Lu3InO4F4 in P1, No. 1 was studied in DFT-LDA (remark: doubtful: it includes the strain energy of another functional's geometry), where its energy of mixing from InOF and LuOF in the P21/c structure equals 15.37 meV/atom.

Within r2SCAN50+SOC, LuIn3O4F4 in P1, No. 1 (remark: doubtful: it includes the strain energy of another functional's geometry) is found to have an energy of mixing from InOF and LuOF in the P21/c structure of 10.86 meV/atom.

Within DFT-LDA, LuInO2F2 in Pc, No. 7 (remark: doubtful: it includes the strain energy of another functional's geometry) is found to have an energy of mixing from InOF and LuOF in the P21/c structure of 25.32 meV/atom.